Calculated properties

Compound; Space group; System; Method; Remark; Result
mercury molybdenum oxide HgMoO₄; P2/c; -; DFT-PBEsol; doubtful: two programs disagree under PBEsol; median of the optical transition energies 4.515 eV
potassium bismuth niobium oxide KBi₂NbO₆; R3; -; DFT-PBEsol; -; median of the optical transition energies 5.519 eV
Li₉NSe₃; Pm3̄m; lattice parameters set to Li₉NS₃ values; DFT-r2SCAN; -; median of the optical transition energies 7.131 eV
CdZnSSe; P6₃mc; -; DFT-r2SCAN; -; median of the optical transition energies 6.009 eV
lutetium scandium oxide LuSc₃O₆; R3̄; -; DFT-r2SCAN; -; median of the optical transition energies 8.453 eV
BAsH5Br; Cmc21; -; HSE06+BSE; -; median of the optical transition energies 7.530 eV
calcium titanium lead oxide CaTiPb₂O₆; F4̄3m; lattice parameters set to CaZrPb₂O₆ values; HSE06+BSE; -; median of the optical transition energies 5.397 eV
CdO; Fm-3m; -; LAK; -; median of the optical transition energies 6.398 eV
indium tin fluoride In₂SnF₄; I4/mmm; lattice parameters set to In₂PbF₄ values; rev-vdW-DF2; -; median of the optical transition energies 4.014 eV
Ag₆Si₂O₇; P2/c; +3% axial strain in the [010] direction; SCAN; -; median of the optical transition energies 5.794 eV
β-SnS; Cmcm; -1.6% axial strain in the [010] direction; r2SCAN+rVV10; -; "median of the optical transition energies 2.789 eV; strain-induced change in total energy 1.164 meV atom⁻¹; uniaxial normal stress (compression negative) -0.946 GPa"
GeTiO₃; P4mm; -; DFT-r2SCAN; -; median of the optical transition energies 6.686 eV
AgYF4; P4/mmm; -; LAK; -; median of the optical transition energies 12.06 eV
Sn₃GeO₈; Immm; -1.6% isotropic strain within the (001) plane; DFT-r2SCAN; -; "median of the optical transition energies 10.34 eV; strain-induced change in total energy 12.17 meV atom⁻¹; mean in-plane stress σ∥ (positive = tensile) -10.46 GPa"
SrCuSF; P4/nmm; -2.4% axial strain in the [001] direction; DFT-r2SCAN; -; "median of the optical transition energies 6.819 eV; strain-induced change in total energy 2.310 meV atom⁻¹; uniaxial normal stress (compression negative) -1.669 GPa"
cesium rubidium lanthanum oxide CsRbLa₂O₄; P6̄m2; -; LAK; -; median of the optical transition energies 8.864 eV